Computed values

According to MACE-MPA-0+D3(BJ) (machine-learned potential), Al5Ga2As7 (C2) (C2 order with 48% unlike pairs) has a heat of formation of -0.40 eV per atom.

According to rSCAN, cesium thallium trichloride (Fm-3m) has a hole conductivity effective mass (directional harmonic mean) of 0.614 mₑ.

According to r²SCAN+rVV10, TiZr5N6 (C2/m) (+4.5% uniaxial strain along [001], other dimensions held) has a N(E) within ~0.4 eV of E_F of 0.365 states/eV per atom.

At the SCAN level, γ-cobalt orthosilicate (no spin) (remark: doubtful: it includes the strain energy of another functional's geometry) shows a total energy with respect to the ferromagnetically initialised solution of 1011 meV per Co atom.

According to LDA, a nanosheet of germanium (remark: doubtful) has a N(E) within ~0.2 eV of E_F of 0.163 states/eV per atom.

At the r2SCAN level, SnTa3CGe3 (Cm) shows a mass density of 11.45 g cm⁻³, an average nearest-neighbour interatomic distance of 2.302 Å, an a-axis lattice constant of 6.329 Å, a b-axis length of 8.020 Å, a unit cell dimension c of 5.315 Å and a lattice parameter β (conventional cell) of 106.6 °.

According to PBE, CuAu-I-type IrMn has a net magnetization of 0.00 μB per atom.

According to PBEsol, FeB2N3 (R32) (spins ferromagnetic) has a highest spin moment of any atom of 0.696 Bohr magnetons.

At the LDA level, alpha-tin (Fd-3m) (remark: doubtful) shows a N(E) within ~0.2 eV of E_F of 0.102 states/eV per atom.

According to PBEsol, SnGe3 (P-4m2) has a N(E) within ~0.2 eV of E_F of 0.053 states/eV per atom.

According to PET-OMAD-S (machine-learned potential), BAl2N3 (P3m1) (at 9 GPa) has a volume of 8.7 Å³ per atom.

At the PBE+D3(BJ) level, CuLi2Br3 (P-3m1) shows a heat of formation of -1.32 eV per atom.

At the PBEsol level, Ti2Ni (Fm-3m) shows a mass density of 5.338 g cm⁻³, an average nearest-neighbour interatomic distance of 2.499 Å, an a-axis lattice constant of 5.770 Å and a mean distance d_avg of the 4 nearest atoms from the Ti site of 2.499 Å.

At the PBEsol level, Be3MnAu3Li (R3) shows a heat of formation of -0.11 eV per atom.

According to HSE06@PBE, ilmenite-type zinc metagermanate (R-3) (at 4.5 GPa) has a theoretical bandgap energy of 4.49 eV.

At the GW (G0W0 from PBE) level, zinc telluride (F-43m) shows a theoretical bandgap energy of 1.95 eV. In experiments on it, the band gap is 2.25 eV (cubic, 300 K).